We ran transition-state theory on rev-vdW-DF2//r2SCAN+rVV10 on the reaction C6H6O3P* + H* → C6H6 + HO3P* at a full inhibitor layer of phenylphosphonic acid (bound by PhPO3H2 + OH* → PC6H6O3* + H2O; 3.6 per nm²) on a-Al2O3 with an OH site density of 7.2 sites/nm² (1.11 nm² cell) (remark: r2SCAN+rVV10 missed its lab check on layers' densities and losses; a higher saddle may lie on the way; one patch of a glass that a learned potential made; the loss may only thin the layer; the slab has a lower form) and found that its log10 of the net rate per site in s⁻¹, ignoring competing reactions (150 °C) is -16.3, its log10 of the net rate per site in s⁻¹, ignoring competing reactions (250 °C) is -10.7, its log10 of the net rate per site in s⁻¹, ignoring competing reactions (350 °C) is -6.9 and its log10 of the net rate per site in s⁻¹, ignoring competing reactions (450 °C) is -4.1.
When the reaction N-H* + HfCl4 → N-HfCl3* + HCl at a full inhibitor layer of benzotriazole (bound by benzotriazole + NH2* → C6H4N3* + NH3; 3.4 per nm²) on amorphous Si3N4 with 4.3 NH2 and 4.3 NH per 100 Å² of surface (1.16 nm² cell, gas at 10 Pa) is calculated with transition-state theory on HSE06-D3(BJ)//r2SCAN+rVV10 (remark: not checked against measurements; from a constrained structure, not a true saddle; its edge-sharing tetrahedra may be unusually reactive; one patch of a glass that a learned potential made; the slab has a lower form; with estimated vibrations), the log10 of the net rate per site in s⁻¹, ignoring competing reactions (150 °C) is -16.7, the log10 of the net rate per site in s⁻¹, ignoring competing reactions (250 °C) is -13.8 and the log10 of the net rate per site in s⁻¹, ignoring competing reactions (350 °C) is -11.9.
We ran transition-state theory on rev-vdW-DF2//r2SCAN+rVV10 on the reaction BuPO3H2 → PC4H11O2* + O* (BuPO3H2 = butylphosphonic acid) on bare Mo(110) (1.12 nm² cell, gas at 10 Pa) (remark: this method missed its lab check on sticking probabilities; with estimated vibrations) and found that its log10 of the net rate per site in s⁻¹, ignoring competing reactions (150 °C) is 4.2, its log10 of the net rate per site in s⁻¹, ignoring competing reactions (250 °C) is 4.3, its log10 of the net rate per site in s⁻¹, ignoring competing reactions (350 °C) is 4.3 and its log10 of the net rate per site in s⁻¹, ignoring competing reactions (450 °C) is 4.2.
We ran transition-state theory on HSE06-D3(BJ)//r2SCAN+rVV10 on the reaction MoCl4* + H2 → MoHCl3* + HCl on Cu2O(100) with 5.6 bridging OH per nm² (a model of copper's native oxide), carrying the product of O-H* + MoCl5 → O-MoCl4* + HCl (1.43 nm² cell, gas at 10 Pa) (remark: not checked against measurements; a lower path may exist; its electronic state is in doubt) and found that its log10 of the net rate per site in s⁻¹, ignoring competing reactions (150 °C) is -10.7, its log10 of the net rate per site in s⁻¹, ignoring competing reactions (250 °C) is -8.1, its log10 of the net rate per site in s⁻¹, ignoring competing reactions (350 °C) is -6.4 and its log10 of the net rate per site in s⁻¹, ignoring competing reactions (450 °C) is -5.2.
We ran transition-state theory on optB88-vdW//r2SCAN+rVV10 on the reaction [C3H8N]* + Hf(NMe2)4 → NMe2* + [C3H8N]Hf(NMe2)3* (Hf(NMe2)4 = tetrakis(dimethylamido)hafnium) at a full inhibitor layer of trimethylamine (bound by NMe3 → C3H8N* + ½ H2; 3.4 per nm²), less one molecule per cell, on bare W(110) (1.48 nm² cell, gas at 10 Pa) (remark: not checked against measurements; an unconfirmed saddle; the product can fall back, so it assumes a further step that takes 1 s; with estimated vibrations) and found that its log10 of the net rate per site in s⁻¹, ignoring competing reactions (150 °C) is -17.6, its log10 of the net rate per site in s⁻¹, ignoring competing reactions (250 °C) is -18.0 and its log10 of the net rate per site in s⁻¹, ignoring competing reactions (350 °C) is -18.3.
We ran transition-state theory on ωB97M-V//r2SCAN+rVV10 on the reaction O-H* + HfCl4 → O-HfCl3* + HCl at a full inhibitor layer of dichlorodimethylsilane (bound by SiMe2Cl2 + H* → SiC2H6Cl* + HCl; 2.8 per nm²) on a-SiO2 with an OH site density of 4.1 sites/nm² (1.45 nm² cell, gas at 10 Pa) (remark: not checked against measurements; one patch of a glass that a learned potential made; the slab has a lower form; with estimated vibrations) and found that its log10 of the net rate per site in s⁻¹, ignoring competing reactions (150 °C) is -2.1, its log10 of the net rate per site in s⁻¹, ignoring competing reactions (250 °C) is -1.8 and its log10 of the net rate per site in s⁻¹, ignoring competing reactions (350 °C) is -1.7.
We ran transition-state theory on optB88-vdW//r2SCAN+rVV10 on the reaction HfCpCl3 → Hf(C5H5)Cl2* + Cl* (HfCpCl3 = trichloro(cyclopentadienyl)hafnium) at a full inhibitor layer of aniline (bound by aniline → C6H6N* + ½ H2; 5.4 per nm²), less one molecule per cell, on clean Cu(111) surface (1.48 nm² cell, gas at 10 Pa) (remark: not checked against measurements; the product can fall back, so it assumes a further step that takes 1 s; with estimated vibrations) and found that its log10 of the net rate per site in s⁻¹, ignoring competing reactions (150 °C) is -18.8, its log10 of the net rate per site in s⁻¹, ignoring competing reactions (250 °C) is -15.5 and its log10 of the net rate per site in s⁻¹, ignoring competing reactions (350 °C) is -14.6.
When the reaction Ru(PhEt)(Et-chd) → Ru(PhEt)* + Et-chd* (Ru(PhEt)(Et-chd) = (1-ethyl-1,4-cyclohexadiene)(ethylbenzene)ruthenium) at a full inhibitor layer of butanal (bound by butanal → C4H7O* + ½ H2; 3.8 per nm²) on clean Ru(0001) surface (1.57 nm² cell, gas at 10 Pa) is calculated with transition-state theory on r2SCAN+rVV10 (remark: not checked against measurements; a surface atom is drawn up, over an unknown barrier; from a constrained structure, not a true saddle; its electronic state is in doubt; the final products' energy is unknown; the inhibitors move aside, over an unknown barrier; with estimated vibrations), the log10 of the net rate per site in s⁻¹, ignoring competing reactions (150 °C) is -54.5, the log10 of the net rate per site in s⁻¹, ignoring competing reactions (250 °C) is -44.1 and the log10 of the net rate per site in s⁻¹, ignoring competing reactions (350 °C) is -37.1.
We ran transition-state theory on r2SCAN+rVV10 on the reaction MoO2Cl2 → MoO2Cl* + Cl* at a full inhibitor layer of ethanol (bound by EtOH → C2H5O* + H*; 5.1 per nm²), less one molecule per cell, on bare C54-TiSi2(001) (1.57 nm² cell, gas at 10 Pa) (remark: not checked against measurements; an unconfirmed saddle; other bonds change too; the inhibitors move aside, over an unknown barrier; the product can fall back, so it assumes a further step that takes 1 s; the slab has a lower form; with estimated vibrations) and found that its log10 of the net rate per site in s⁻¹, ignoring competing reactions (250 °C) is 4.2, its log10 of the net rate per site in s⁻¹, ignoring competing reactions (400 °C) is 3.6 and its log10 of the net rate per site in s⁻¹, ignoring competing reactions (550 °C) is 0.6.
When the reaction MoCl5 → MoCl4* + Cl* at a full inhibitor layer of acetylacetone (enol) (bound by Hacac + OH* → C5H7O2* + H2O; 3.1 per nm²), less one molecule per cell, on a-Ta2O5 with an OH site density of 4.7 sites/nm² (1.27 nm² cell, gas at 10 Pa) is calculated with transition-state theory on r2SCAN+rVV10 (remark: not checked against measurements; a product has no bond to the surface, and might desorb; from a constrained structure, not a true saddle; one patch of a glass that a learned potential made; other bonds change too; the product can fall back, so it assumes a further step that takes 1 s; the reference layer relaxed to a lower form; the slab has a lower form; with estimated vibrations), the log10 of the net rate per site in s⁻¹, ignoring competing reactions (250 °C) is 4.1, the log10 of the net rate per site in s⁻¹, ignoring competing reactions (400 °C) is 1.5 and the log10 of the net rate per site in s⁻¹, ignoring competing reactions (550 °C) is -1.2.
We ran transition-state theory on ωB97M-V//r2SCAN+rVV10 on the reaction [C6H5N]H* + Ru(EtCp)2 → [C6H5N]Ru(EtCp)* + EtCpH (Ru(EtCp)2 = bis(ethylcyclopentadienyl)ruthenium) at a full inhibitor layer of aniline (bound by aniline + OH* → C6H6N* + H2O; 4.2 per nm²), less one molecule per cell, on a-HfO2 with an OH site density of 6.7 sites/nm² (1.19 nm² cell, gas at 10 Pa) (remark: not checked against measurements; one patch of a glass that a learned potential made; with estimated vibrations) and found that its log10 of the net rate per site in s⁻¹, ignoring competing reactions (150 °C) is -28.9, its log10 of the net rate per site in s⁻¹, ignoring competing reactions (250 °C) is -23.7 and its log10 of the net rate per site in s⁻¹, ignoring competing reactions (350 °C) is -20.2.
When the reaction acetone → C3H5O* + H* (by C-H scission, with the H going to the surface's N) on bare TiN(100) (1.16 nm² cell, gas at 10 Pa) is calculated with transition-state theory on r2SCAN+rVV10 (remark: this method missed its lab check on sticking probabilities; its electronic state is in doubt; the product can fall back, so it assumes a further step that takes 1 s; with estimated vibrations), the log10 of the net rate per site in s⁻¹, ignoring competing reactions (150 °C) is -4.7, the log10 of the net rate per site in s⁻¹, ignoring competing reactions (250 °C) is -5.8, the log10 of the net rate per site in s⁻¹, ignoring competing reactions (350 °C) is -7.0 and the log10 of the net rate per site in s⁻¹, ignoring competing reactions (450 °C) is -7.9.
We ran transition-state theory on optB88-vdW//r2SCAN+rVV10 on the reaction [C2H3O2]* + Hf(NMe2)4 → NMe2* + [C2H3O2]Hf(NMe2)3 (Hf(NMe2)4 = tetrakis(dimethylamido)hafnium) at a full inhibitor layer of acetic acid (bound by AcOH + OH* → C2H3O2* + H2O; 3.4 per nm²) on amorphous WO3 with 4.1 OH per nm² (a model of tungsten's native oxide) (1.46 nm² cell, gas at 10 Pa) (remark: not checked against measurements; from a constrained structure, not a true saddle; may be too low, as electrons probably enter the slab's coarsely sampled conduction band; one patch of a glass that a learned potential made; with estimated vibrations) and found that its log10 of the net rate per site in s⁻¹, ignoring competing reactions (150 °C) is -11.0, its log10 of the net rate per site in s⁻¹, ignoring competing reactions (250 °C) is -9.7 and its log10 of the net rate per site in s⁻¹, ignoring competing reactions (350 °C) is -9.0.
When the reaction Ru(CO)3(tmm·H)* + H2 → Ru(CO)2(tmm·H)(H2)* + CO on O-bound Ru(CO)3(TMM·H) complex from the reaction of Ru(TMM)(CO)3 (TMM = trimethylenemethane) with surface O-H on amorphous TiO2 having 4.1 OH per nm² (1.46 nm² cell, gas at 10 Pa) is calculated with transition-state theory on optB88-vdW//r2SCAN+rVV10 (remark: not checked against measurements; a lower path may exist; one patch of a glass that a learned potential made; with estimated vibrations), the log10 of the net rate per site in s⁻¹, ignoring competing reactions (150 °C) is -14.3, the log10 of the net rate per site in s⁻¹, ignoring competing reactions (250 °C) is -10.9, the log10 of the net rate per site in s⁻¹, ignoring competing reactions (350 °C) is -8.6 and the log10 of the net rate per site in s⁻¹, ignoring competing reactions (450 °C) is -7.0.